[harmonic transition-state theory on r2SCAN+rVV10//rev-vdW-DF2] Al(C2H5)3* → Al(C2H5)2* + C2H5* over IrAl(110) terminated by Al and Ir, PF3 precoverage 2.9 nm⁻², 1.02 nm² cell (remark: the same calculation in rev-vdW-DF2 missed its lab check on clean surfaces' barriers; a bond is so stretched that an adsorbate may be little more than its pieces; an adsorbed state may be short-lived; it may split as it lands; the barrier may be far too high, as the path may not begin at the reactant's lowest pose; the saddle has no imaginary mode on a rigid slab; may be too fast, as any rise to the separated fragments isn't counted): log10 k_fwd (s⁻¹) at 200 °C = 7.8, log10 k_fwd (s⁻¹) at 300 °C = 8.6, log10 k_fwd (s⁻¹) at 400 °C = 9.2
[harmonic transition-state theory on RPBE//rev-vdW-DF2] dissociation of adsorbed CH3CN into adsorbed CH2CN and H on Al/Co-terminated CoAl(110) with 14.3 preadsorbed Al atoms per nm², 0.91 nm² cell: log10 k_fwd (s⁻¹) at 200 °C = 3.0, log10 k_fwd (s⁻¹) at 300 °C = 4.7, log10 k_fwd (s⁻¹) at 400 °C = 5.9, log10 of the reverse rate coefficient in s⁻¹ per surface site at 300 °C, for unit coverages of the reacting species = -3.6, base-10 logarithm of the reactive sticking coefficient at 300 °C = -8.0
[harmonic transition-state theory on optB88-vdW//rev-vdW-DF2] reaction Me-amd* → CH3NC(CH3)NCH2* + H* on Sc/Si-terminated ScSi(010) (axes c < a < b), Me-amd: N,N'-dimethylacetamidinate (remark: the same calculation in rev-vdW-DF2 missed its lab check on barriers): log10 k_fwd (s⁻¹) at 200 °C = -0.7, log10 k_fwd (s⁻¹) at 300 °C = 1.7, log10 k_fwd (s⁻¹) at 400 °C = 3.4, log10 of the reverse rate coefficient in s⁻¹ per surface site at 300 °C, for unit coverages of the reacting species = 4.4
[harmonic transition-state theory on r2SCAN+rVV10//rev-vdW-DF2] reaction Ti(CH3)2Cp2* → Ti(cyclo[CCHCHCHCH])(CH3)2(Cp)* + H* on Si-terminated C54-TiSi2(111) precovered with 8.8 Cl per nm², 1.82 nm² cell (remark: the same calculation in rev-vdW-DF2 missed its lab check on clean surfaces' barriers; the surface itself rearranges; the layer rearranges into a lower form than its reference; the barrier may be far too high, as the path may not begin at the reactant's lowest pose; counts from the reactant's rearranged layer; the top may be too high, as its layer is in a higher form than the reactant's; may include a further rebuilding of the surface; may be too fast, as any rise to the separated fragments isn't counted): log10 k_fwd (s⁻¹) at 200 °C = -17.5, log10 k_fwd (s⁻¹) at 300 °C = -12.1, log10 k_fwd (s⁻¹) at 400 °C = -8.3
[harmonic transition-state theory on r2SCAN+rVV10//rev-vdW-DF2] the reaction AlH(acac)* → AlH* + acac* on Al-terminated NiAl(100), acac: acetylacetonate (remark: the same calculation in rev-vdW-DF2 missed its lab check on barriers): log10 k_fwd (s⁻¹) at 200 °C = 3.1, log10 k_fwd (s⁻¹) at 300 °C = 4.9, log10 k_fwd (s⁻¹) at 400 °C = 6.2, log10 of the reverse rate coefficient in s⁻¹ per surface site at 300 °C, for unit coverages of the reacting species = 4.3
[harmonic transition-state theory on optB88-vdW//rev-vdW-DF2] reaction Rh(MeCp)* + H* → Rh* + MeCpH* on Rh(100), MeCpH: 1-methylcyclopentadiene (remark: the same calculation in rev-vdW-DF2 missed its lab check on barriers; a ligand is bound by another atom than usual; an adsorbate's ring lies on the surface, and has nearly left its metal; the saddle is only one stage's, and another may be higher; the barrier may be far too high, as the path may not begin at the reactant's lowest pose; DFT didn't follow the whole path): 200 °C forward rate constant per site at unit coverages, log10(k/s⁻¹) = -2.2, 300 °C forward rate constant per site at unit coverages, log10(k/s⁻¹) = 0.4, 400 °C forward rate constant per site at unit coverages, log10(k/s⁻¹) = 2.3
[harmonic transition-state theory on rev-vdW-DF2] dissociation of adsorbed SiH3CH3 into SiH2CH3* and H* on the Co/Si-terminated (100) surface of CoSi at an EtCp precoverage of 1.9 nm⁻², 1.56 nm² cell (remark: this method missed its lab check on clean surfaces' barriers; it may split as it lands): log10 k_fwd (s⁻¹) at 200 °C = 11.8, log10 k_fwd (s⁻¹) at 300 °C = 12.0, log10 k_fwd (s⁻¹) at 400 °C = 12.1
[harmonic transition-state theory on RPBE//rev-vdW-DF2] HCHO* → HCO* + H* step on an Ru(0001) slab with 1.9 chd per nm² already adsorbed, 1.59 nm² cell, chd: 1,3-cyclohexadiene: log10 k_fwd (s⁻¹) at 200 °C = 13.0, log10 k_fwd (s⁻¹) at 300 °C = 13.1, log10 k_fwd (s⁻¹) at 400 °C = 13.1